Simulation summary

At the DFT (PBEsol) level, the band of the Si-O stretch of OH bonded to Hf and Si (one mode per cell) at the reacting site after the step O-HfCl3* + H → O-HfCl2* + HCl (earlier: HfCl4 binds at O-H and loses Cl as HCl) on α-cristobalite SiO2(101) with 4.9 single silanols per nm² (1.6 nm² cell) (remark: the product may have lower forms) shows an average length of the stretching bonds of 1.690 angstrom.
According to CCSD(T)//ωB97X-D3(BJ), gaseous Ni(OAc) (name: (acetato)nickel) (remark: not checked against measurements; a ground state's spin is unsure; this method's vertical and adiabatic electronic energies are in an impossible order, so at least one is poor) has an adiabatic electron affinity EA_ad of 0.50 eV.
At the r²SCAN with a full core hole level, an O atom (neighbours Ga at 1.83 Å (which has 3 O), Ga at 1.88 Å (4 O), Zn at 2.01 Å (4 O); 1.74 Å from the defect) at an O vacancy (charge 0; the missing O was bonded to 1 In, 1 Ga and 1 Zn; nearest metals Zn at 2.1 Å, In at 2.3 Å, Ga at 2.5 Å, Ga at 2.6 Å and Zn at 3.2 Å) in non-crystalline In–Ga–Zn oxide with [In]:[Ga]:[Zn] = 3:2:1 (broadened by 1 eV, energy scale aligned to the experimental peak of ZnO) (remark: such values missed their lab check; a learned potential made the glass) shows an O K-edge absorption onset at a cross section of 0.25 Mb of 532.00 eV, an O K-edge absorption centroid position in the 528–548 eV window of 539.23 eV, an oxygen K-edge absorption peak energy (1st of 4 peaks) of 534.8 eV, a position of the 2nd of 4 oxygen K-edge absorption peaks of 536.9 eV, an E_peak (O K-edge absorption, peak 3 of 4) of 540.7 eV and a location of the 4th of 4 maxima in the O K-edge absorption cross-section of 544.1 eV.
At the PBEsol on r²SCAN geometries level, magnesium diffusion via vacancies in TaB2 (P6/mmm, #191) (on the Ta sublattice, in a pair with one Ta vacancy) (remark: not checked against measurements; a structure wasn't relaxed in its final electronic state; activation energies built on it missed their lab check) shows an activation energy for migration within the (001) plane of 6.74 eV, an Em (3D), upper bound of 8.99 eV and an E_saddle,max (solute hops) − E_min (solute–vacancy pair) of 3.00 eV.
According to r²SCAN on HSE06 geometries, substitutional sulfur adjacent to substitutional carbon in Ge (spin-1/2 defect with charge +1, symmetry close to C3v, in the experimental host lattice) has a N↑ − N↓ summed over all C atoms of 0.66 electrons, a N↑ − N↓ summed over all Ge atoms of 0.32 electrons and a N↑ − N↓ summed over all S atoms of 0.02 electrons.
At the r²SCAN+rVV10//rev-vdW-DF2 level, the CH3OH* → CH2OH* + H* step on the (0001) facet of Ru precovered with 0.6 p-cymene per nm² (1.59 nm² cell, cymene: p-cymene) (remark: the same calculation in rev-vdW-DF2 missed its lab check on clean surfaces' barriers; the clean surface's cell may differ in width) shows a ΔEa,app (covered − clean), with gas-phase reference states of 0.11 eV.
At the DFT (r2SCAN) level, Pb at the Cu Σ3 (111)[1-10] symmetric tilt GB (fcc) (most stable site, solute coverage of 1 atom per 0.66 nm²) shows a minimum Pb-Cu distance from the solute of 2.63 angstrom, a Pb solute charge from Bader analysis of 0.12 e and a Voronoi cell volume of the Pb solute of 13.1 Å³.
According to DD-r²SCAN, substitutional nickel on the hafnium site in HfSiO4 (I4_1/amd, #141) (most favourable atomic arrangement for each defect charge) (remark: the supercell may bias an open shell's anisotropy; not checked against measurements) has a rate of change of formation energy with (001) in-plane biaxial tensile strain at charge 0 of 83 meV/%, a strain derivative of the defect formation energy for uniaxial stress along [100] (tensile strain positive), charge state 0, minimum over defect orientations of 1 meV/% and a dE_f/dε for uniaxial stress ∥ [100] (ε > 0 in tension, q = 0, max. over orientations) of 77 meV/%.